Computed values

[harmonic transition-state theory on optB88-vdW//rev-vdW-DF2] SiHI3_ad → SiHI2_ad + I_ad on TiSi2(021) (C49 phase, Si termination, axes b > c > a) (remark: the same calculation in rev-vdW-DF2 missed its lab check on barriers; the surface itself rearranges; the saddle is mainly another motion than the bond's breaking): log10 of the backward rate constant in s⁻¹ (300 °C, per site at unit coverages) = -2.0
[harmonic transition-state theory on optB88-vdW//rev-vdW-DF2] O3(ads) → O2(ads) + O(ads) on the Ni(111) surface (remark: the same calculation in rev-vdW-DF2 missed its lab check on barriers; it probably has a faster way to split; no saddle, as the path falls straight to the products): log10 of the backward rate constant in s⁻¹ (300 °C, per site at unit coverages) = -12.8, log10 of the reaction probability per collision from the gas (300 °C) = 0.0